First-principles data

CoH(PF3)4* → Co(PF3)4* + H* on Co/Si-terminated CoSi(100) by rev-vdW-DF2 (remark: this method puts whole depositions too far uphill) → reaction energy for separately adsorbed reactants and products -0.10 eV